Simulation summary

The point defect Ta_In (6-fold site) in In₃Se₄ (space group R3̄m, #166) (16.7% Ta doping) was studied in r2SCAN+D3(BJ), where its cell parameter a equals 3.877 Å, its lattice parameter c equals 39.58 Å, its mean dopant-site bond length (CN = 6) equals 2.692 Å and its change in average atomic volume equals -2.617 %.
The point defect Zn_Li in Li₂VF₆ (space group P4₂/mnm, #136) (1/8 substitution) was studied in WC, where its net spin magnetisation per cell equals 5 μB and its largest on-site spin moment equals 1.236 μB.
The (010) surface of Ba2Se3 (space group P-1) (4.9 Å film) was studied in PBEsol, where its EA equals 2.13 eV.
Within MACE-MPA-0 (machine-learned potential), MgCdCoAs₂O₈ (space group P1, #1) is found to have a compression modulus of 65 GPa.
The (101) surface plane of SrCa₂Zn₃ (space group P4/mmm, #123) (10.5 Å thick film) was studied in HSE06, where its work function equals 2.89 eV.
Within HSE06, a neutral V vacancy in Hf3VCN3 (space group Amm2) (32-atom cell) is found to have a net spin magnetisation per cell of 4.621 μB and a largest on-site spin moment of 1.865 μB.
The point defect V_N⁰ (site 2 of 4) in TaNb₂N₃ (space group Imm2, #44) (supercell size: 24 atoms) was studied in HISS, where its density of states N(E) averaged over approximately EF ± 0.4 eV equals 0.198 states/eV per atom.
Within r2SCAN+rVV10, the (110) surface of K2NiF6 (space group Fm-3m) (8.6 Å film) is found to have a specific surface energy of 0.34 J/m².
The (001) surface plane of TaRh₂ (space group Pnma, #62) (12.3 Å thick film) was studied in r2SCAN+SOC (remark: doubtful: it includes the strain energy of another functional's geometry), where its specific surface energy equals 2.44 J/m².
Within r²SCAN, the (100) surface plane of SrScP (space group P4/nmm, #129) (16.6 Å thick film) is found to have a calculated energy gap of 0.00 eV.
Within HLE17, IrNi₃B₂ (space group C2/m, #12) is found to have a calculated energy gap of 0.00 eV.
Within PBEsol, the (101̄1) surface plane of CoPt₄ (space group R3̄m, #166) (4.7 Å thick film) is found to have a specific surface energy of 2.09 J/m².